Calculated properties

Zn₂Tm (space group #74); r2SCAN meta-GGA; elastic constant (C11): 166 GPa; elastic constant (C12): 38.2 GPa; elastic constant (C13): 49.9 GPa; elastic constant (C22): 137 GPa; elastic constant (C23): 49.9 GPa; elastic constant (C33): 136 GPa
Pd₅P₂ (space group #15); r2SCAN meta-GGA; elastic constant (C44): 65.7 GPa; elastic constant (C55): 43.9 GPa; elastic constant (C66): 22.8 GPa; elastic constant (C15): 9.8 GPa; elastic constant (C25): 16.3 GPa; elastic constant (C35): 1.5 GPa
TaCu₂RbSe₄ (space group #40); r²SCAN+rVV10; elastic constant (C11): 47.3 GPa; elastic constant (C12): 12.1 GPa; elastic constant (C13): 13.0 GPa; elastic constant (C22): 37.5 GPa; elastic constant (C23): 16.9 GPa; elastic constant (C33): 77.7 GPa
Sc₂Ag₃YTe₆ (space group #12); r²SCAN+rVV10; elastic constant (C46): 3.6 GPa
GaIr₂Ta₂Sb (space group #122); r2SCAN meta-GGA; elastic constant (C11): 293 GPa; elastic constant (C12): 158 GPa; elastic constant (C13): 157 GPa; elastic constant (C33): 289 GPa; elastic constant (C44): 94.7 GPa; elastic constant (C66): 96.2 GPa
SnIrSr₅N₂ (space group #123); r²SCAN+rVV10; elastic constant (C11): 101 GPa; elastic constant (C12): 20.9 GPa; elastic constant (C13): 20.7 GPa; elastic constant (C33): 150 GPa; elastic constant (C44): 17.9 GPa; elastic constant (C66): 34.9 GPa
GaInSc₄N₂ (space group #187); r2SCAN meta-GGA; elastic constant (C11): 224 GPa; elastic constant (C12): 62.5 GPa; elastic constant (C13): 56.1 GPa; elastic constant (C33): 222 GPa; elastic constant (C44): 73.9 GPa
CrMn₂O₄ (space group #15); r²SCAN+U; elastic constant (C44): 72.2 GPa; elastic constant (C55): 67.8 GPa; elastic constant (C66): 82.8 GPa; elastic constant (C15): 0.3 GPa; elastic constant (C25): 10.0 GPa; elastic constant (C35): -4.9 GPa
Al₂₀V₂Ca (space group #227); r2SCAN meta-GGA; elastic constant (C11): 175 GPa; elastic constant (C12): 57.7 GPa; elastic constant (C44): 72.1 GPa
SnK₂As₂S₆ (space group #147); r²SCAN+rVV10; elastic constant (C15): 2.4 GPa
Rh₂Ca₂Ge (space group #15); r2SCAN meta-GGA; elastic constant (C11): 134 GPa; elastic constant (C12): 59.5 GPa; elastic constant (C13): 75.1 GPa; elastic constant (C22): 102 GPa; elastic constant (C23): 55.7 GPa; elastic constant (C33): 130 GPa
Ga₅AgCo₄ (space group #123); r2SCAN meta-GGA; elastic constant (C11): 224 GPa; elastic constant (C12): 118 GPa; elastic constant (C13): 112 GPa; elastic constant (C33): 197 GPa; elastic constant (C44): 53.9 GPa; elastic constant (C66): 94.0 GPa
IrZnBa₃O₆ (space group #15); r2SCAN meta-GGA; elastic constant (C46): -21.4 GPa
AlBa₄SbO₈ (space group #65); r2SCAN meta-GGA; elastic constant (C44): 41.4 GPa; elastic constant (C55): 43.8 GPa; elastic constant (C66): 40.5 GPa
Fe₂VTaSb₂ (space group #6); r2SCAN meta-GGA; elastic constant (C11): 231 GPa; elastic constant (C12): 104 GPa; elastic constant (C13): 58.0 GPa; elastic constant (C22): 237 GPa; elastic constant (C23): 58.5 GPa; elastic constant (C33): 277 GPa
ZnY₄Si₃ (space group #25); r2SCAN meta-GGA; elastic constant (C44): 56.6 GPa; elastic constant (C55): 50.7 GPa; elastic constant (C66): 88.4 GPa